Computed values

We ran LDA on Mg2PtRhCu4 in I4/mmm (remark: doubtful: it includes the strain energy of another functional's geometry) and found that its energy of mixing from MgRhCu2 and MgPtCu2 in the P4/mmm structure is -0.957 meV/atom.